Formula & Symmetry & System & Method & Result \\
\hline
ordered In0.8Al0.2N & #8 & -1.5% biaxial strain in the (001) plane, other dimensions held & r²SCAN & mean NN distance 2.034 Å; min. In–1NN distance 2.126 Å; distance from In to its farthest first-shell neighbor 2.171 Å \\
CsInBiH & #156 & +2% biaxial strain in the (0001) plane, other dimensions held & HSE & mean NN distance 2.415 Å; min. H–1NN distance 1.833 Å; distance from H to its farthest first-shell neighbor 1.833 Å \\
Rh4Ir2In2BC & #139 & on the lattice of Rh4Ni2In2BC & r²SCAN & mean NN distance 2.151 Å; mean bond length between the Ir site and its 2 nearest neighbours 1.939 Å \\
Ni3S & #12 & +5.4% shear strain between [010] and [100] & r²SCAN & mean NN distance 2.185 Å; min. S–1NN distance 2.159 Å; distance from S to its farthest first-shell neighbor 2.564 Å \\
MoCo5 & #65 & +3% biaxial strain in the (100) plane, other dimensions held & r²SCAN & mean NN distance 2.495 Å; min. Mo–1NN distance 2.532 Å; distance from Mo to its farthest first-shell neighbor 2.662 Å \\
HfTa2Fe3 & #123 & on the lattice of NbTa2Fe3 & r²SCAN & mean NN distance 2.632 Å; mean bond length between the Hf site and its 8 nearest neighbours 2.718 Å \\
PuCoC2 & #38 & +2.25% biaxial strain in the (001) plane, other dimensions held & GGA-PBEsol & mean NN distance 1.849 Å; min. Pu–1NN distance 2.640 Å; distance from Pu to its farthest first-shell neighbor 3.003 Å \\
Ga2Se3 (gallium sesquiselenide) & #169 & on the lattice of Ga2S3 & HSE & mean NN distance 2.341 Å; average distance from the Se site to the atoms in its nearest-neighbour shell 2.381 Å \\